Crystal & System & Functional & Remark & Switching barrier [meV per formula unit] \\
\hline
wurtzite GaN with In on 8.33% of the cation sites & (0001) film at 0% biaxial strain, one quasi-random Ga44In4N48 cell, lowest unconstrained path found for polarization reversal in 48 formula units & HSE06 on r²SCAN+rVV10 geometries & not checked against measurements & 110.5 \\